Calculated properties

the gas-phase ion-pair formation e⁻ + BMe2I → BMeI⁺ + CH3⁻ + e⁻ was studied in B2GP-PLYP-D3(BJ)//ωB97X-D3(BJ) (remark: not checked against measurements), where its thermochemical threshold energy at 0 K equals 10.85 eV.
the reaction SbOF3(g) + e⁻ → SbOF2⁺(g) + F⁻(g) + e⁻ was studied in PBE0-D3(BJ)//ωB97X-D3(BJ) (remark: not checked against measurements; a ground state's spin is unsure), where its thermochemical threshold energy at 0 K equals 11.36 eV.
the gas-phase dissociative ionization e⁻ + HfH(NMe2) → Hf(NMe2)⁺ + H + 2 e⁻ was studied in CCSD(T)//ωB97X-D3(BJ) (remark: not checked against measurements; the spin-orbit correction may lower a closed shell slightly too much; spin-contaminated), where its thermochemical threshold energy at 0 K equals 8.88 eV.
the gas-phase dissociative electron attachment e⁻ + B2Cl4 → BCl2BCl + Cl⁻ (parent molecule: diboron tetrachloride) was studied in ωB97M-V//ωB97X-D3(BJ) (remark: not checked against measurements), where its thermochemical threshold energy at 0 K equals 1.15 eV.
Within CCSD(T)//ωB97X-D3(BJ), the gas-phase dissociative electron attachment e⁻ + SnMeEt → SnMe⁻ + C2H5 (remark: not checked against measurements) is found to have a thermochemical threshold energy at 0 K of 1.27 eV.
Within ωB97M-V//ωB97X-D3(BJ), the SiFClI⁺ + F + 2e⁻ channel in electron ionization of gaseous SiF2ClI (remark: not checked against measurements) is found to have a thermochemical threshold energy at 0 K of 14.37 eV.
Within PBE0-D3(BJ)//ωB97X-D3(BJ), the reaction HfBr4(g) + e⁻ → HfBr3(g) + Br⁻(g) (remark: not checked against measurements) is found to have a thermochemical threshold energy at 0 K of 1.25 eV.
the gas-phase dissociative ionization e⁻ + WOF4(NHMe2) → WF4(NHMe2) + O⁺ + 2 e⁻ was studied in PBE0-D3(BJ)//ωB97X-D3(BJ) (remark: not checked against measurements), where its thermochemical threshold energy at 0 K equals 20.91 eV.
Within CCSD(T)//ωB97X-D3(BJ), dissociative electron capture by gaseous RuOCl4 to give RuOCl3⁻ and atomic chlorine (remark: not checked against measurements; some of this molecule's thresholds have a large triples correction) is found to have a thermochemical threshold energy at 0 K of -2.27 eV.
the gas-phase dissociative ionization e⁻ + Hf(MeCp)(NMe2)3 → Hf(MeCp)(NMe2)2⁺ + NMe2 + 2 e⁻ was studied in PBE0-D3(BJ)//ωB97X-D3(BJ) (remark: not checked against measurements), where its thermochemical threshold energy at 0 K equals 8.89 eV.
the gas-phase dissociative electron attachment e⁻ + SiHF2 → SiHF + F⁻ was studied in CCSD(T)//ωB97X-D3(BJ) (remark: not checked against measurements), where its thermochemical threshold energy at 0 K equals 1.84 eV.
Within B2GP-PLYP-D3(BJ)//ωB97X-D3(BJ), the gas-phase dissociative ionization e⁻ + MeSO3H → CH3SO3 + H⁺ + 2 e⁻ (parent molecule: methanesulfonic acid) (remark: not checked against measurements) is found to have a thermochemical threshold energy at 0 K of 18.11 eV.